Computed values

At the r²SCAN on r²SCAN+rVV10 geometries level, an F atom (in F4H3MoN2; bonded to Mo; accepting 2 H bonds from N; one of 3 alike) of the adsorbed product of the step N-MoF5* + N2H4 → N-MoF4(NHNH2)* + HF (earlier: MoF6 binds at N-H and loses F as HF) on (0001) surface of β-Si3N4 with NH2 and NH coverages of 6.0 and 6.0 nm⁻² (coverage 0.67 per nm²) (remark: the product may have lower forms) shows an initial-state Bader charge of F (no core hole) of -0.72 e, a final-state Bader charge of F, including the core-hole charge of -0.01 e, a gain in QTAIM electron population of the adsorbate due to the core hole (exaggerates the charge transfer) of 0.19 and a highest minus lowest initial-state F 1s core-level shift (CLS) among like atoms of 0.30 eV.
According to r²SCAN on r²SCAN+rVV10 geometries, an F atom (bonded to Si of the surface; accepting an H bond from F) of reacted XeF2 (split into Xe (with no bond to the surface), HF (with H from the slab, with no bond to the surface) and F (on Si)) on 4H-SiC(0001), with one H on each top Si atom (coverage 1.02 per nm²) (remark: other products may be lower) has an initial-state Bader charge of F (no core hole) of -0.87 e, a final-state Bader charge of F, including the core-hole charge of -0.06 e and a gain in QTAIM electron population of the adsorbate due to the core hole (exaggerates the charge transfer) of 0.16.
According to r²SCAN on r²SCAN+rVV10 geometries, an F atom (in HF, which has no bond to the surface; bonded to H; accepting 2 H bonds from O, donating an H bond to O) of reacted F2 (split into F (on O) and HF (with H from the slab, with no bond to the surface)) on hydroxylated α-Al2O3(0001), with 15.3 bridging OH per nm² (coverage 0.73 per nm²) (remark: other products may be lower) has an initial-state Bader charge of F (no core hole) of -0.82 e, a final-state Bader charge of F, including the core-hole charge of 0.01 e and a gain in QTAIM electron population of the adsorbate due to the core hole (exaggerates the charge transfer) of 0.18.
According to r2SCAN, one additional F atom incorporated in an amorphous TiN matrix (in one cell, at the most stable site, with nearby atoms Ti 2.07, Ti 2.14, Ti 2.57 Å away) (remark: a most stable site has a host atom moved to another place, and a lower one may have been missed; a learned potential made the glass) has a Bader charge on F of -0.83 e, an approximate partial molar volume of fluorine (per atom) of 6.4 Å³ and a greatest distance moved by a host atom (one of the nitrogen atoms) of 2.24 Å.
At the r²SCAN on r²SCAN+rVV10 geometries level, a surface F atom (bonded to Al of the adsorbate; 1.2 Å below the adsorbate-free surface's top heavy atom) beside reacted AlMe2(OiPr) (turned into C5H13AlFO (with F from the slab, on Si)) on Si(100)-(2×1), with one F on each dimer atom (coverage 0.85 per nm²) (remark: other products may be lower) shows an initial-state Bader charge of F (no core hole) of -0.89 e and a final-state Bader charge of F, including the core-hole charge of -0.08 e.
According to r2SCAN, F bound to the Ta vacancy in cubic TaC (tantalum carbide) (space group Fm-3m) (F next to 5 Ta and 7 C, host C displaced off the lattice sites) has a Bader charge on F of -0.86 e and a fluorine atomic volume V from Bader partitioning of 10.4 Å³.
According to r²SCAN on r²SCAN+rVV10 geometries, an F atom (bonded to C; one of 3 alike) of intact adsorbed CF3COOH on hydroxyl-covered monoclinic HfO2(-111) with OH densities of 2.3 nm⁻² (terminal) and 2.3 nm⁻² (bridging) (coverage 0.76 per nm²) (remark: at best metastable, as a reacted form is lower; a bond of the surface opens) has an initial-state Bader charge of F (no core hole) of -0.66 e, a final-state Bader charge of F, including the core-hole charge of 0.07 e, a gain in QTAIM electron population of the adsorbate due to the core hole (exaggerates the charge transfer) of 0.15 and a highest minus lowest initial-state F 1s core-level shift (CLS) among like atoms of 0.13 eV.
At the r²SCAN on r²SCAN+rVV10 geometries level, an F atom (in F5Mo; bonded to Mo, and to Al of the surface; one of 4 alike) of the adsorbed product of the step MoF6 → MoF5* + F* on adsorbate-free Al(111) (coverage 0.91 per nm²) (remark: the product may have lower forms) shows an initial-state Bader charge of F (no core hole) of -0.84 e, a final-state Bader charge of F, including the core-hole charge of -0.10 e, a gain in QTAIM electron population of the adsorbate due to the core hole (exaggerates the charge transfer) of 0.59 and a highest minus lowest initial-state F 1s core-level shift (CLS) among like atoms of 0.15 eV.